{"compound": "C", "space_group": "Fd3̄m, cubic", "system": "brittle cleavage on a (111) plane containing an interstitial hydrogen layer, hydrogen sheet concentration 36.48/nm², equivalent to 2 in each primitive planar cell, neutral supercell, split at an interlayer distance of 1.54 Å", "method": "PBEsol on rescaled r²SCAN geometries", "remark": "not checked against measurements; the guests by themselves already part the crystal", "change in relaxed work of separation per H atom (bulk-to-surface segregation energy, negative if embrittling) [eV]": -1.92, "relaxed (W_sep − W_sep,pure)/W_sep,pure [%]": -99.9, "relaxed cleavage energy (sum over both faces) [J/m^2]": 0.010}